First-principles data

We ran HSE06 on a Sc–Ca defect pair (ScGa–CaGa) in gallium(III) nitride (GaN) (charge +1, spin 1, about Cs symmetry, nucleus: Ga with 4 N at 1.91 to 1.99 Å, 1.99 Å from the atom with the most spin, mean of 2 alike) (remark: the isotropic part lacks core polarization) and found that its gallium-69 contact hyperfine constant is -41.3 MHz and its Ga-69 dipolar hyperfine constant A_dip (A∥ = A_iso + 2A_dip) is 0.94 MHz.

We ran DD-PBE0 on HSE06 geometries on a Li–Al defect pair (LiGa–AlGa) in beta-gallia (charge -1, spin 1/2, on the Ga site with 4 O at a mean 1.84 Å and the Ga site with 6 O at a mean 2.00 Å, about C1 symmetry, nucleus: Ga with 6 O at 1.93 to 2.09 Å, 2.01 Å from the atom with the most spin) (remark: the isotropic part lacks core polarization) and found that its gallium-69 contact hyperfine constant is -66.8 MHz and its Ga-69 dipolar hyperfine constant A_dip (A∥ = A_iso + 2A_dip) is -0.92 MHz.

When a vacancy–Si defect pair (VAs–SiAs) in gallium(III) arsenide (GaAs) (charge -1, spin 1/2, about C1 symmetry, nucleus: Ga with 3 As at 2.51 to 2.65 Å and 1 Ga at 2.90 Å, 3.57 Å from the atom with the most spin) is calculated with PBEsol on HSE06 geometries (remark: this charge is never the stable one; the isotropic part lacks core polarization), the gallium-69 contact hyperfine constant is 229 MHz and the Ga-69 dipolar hyperfine constant A_dip (A∥ = A_iso + 2A_dip) is 6.20 MHz.